At the DFT-HSE06 level, Ni₂O₄Zn (space group I4₁/amd, tetragonal) (temperature: 300) (remark: without scattering by spins) shows a κL along the highest-κL direction (BTE, HSE06, 300 K) of 30.12 W m-1 K-1, a κL,avg (300 K, isotopically pure, BTE, HSE06) of 28.62 W m-1 K-1, an a-axis lattice thermal conductivity at 300 K (BTE, HSE06) of 30.12 W m-1 K-1, a HSE06-BTE κl ∥ b at 300 K of 30.12 W m-1 K-1 and a lattice thermal cond. κ_latt ∥ c (T = 300 K, HSE06, Boltzmann eq.) of 22.49 W m-1 K-1. At the DFT-HSE06 level, tribarium tungstate (space group P2₁/c, monoclinic) (temperature: 300) shows a κL along the highest-κL direction (BTE, HSE06, 300 K) of 0.86 W m-1 K-1, a κL,avg (300 K, isotopically pure, BTE, HSE06) of 0.76 W m-1 K-1, a relative weight of the four-phonon channel in the scattering of phonons that carry heat, from HSE06-based Boltzmann transport at 300 K of 14.6 %, a Λ50 at 300 K (phonon BTE, HSE06) of 1.2 nm, an a-axis lattice thermal conductivity at 300 K (BTE, HSE06) of 0.70 W m-1 K-1 and a HSE06-BTE κl ∥ b at 300 K of 0.86 W m-1 K-1.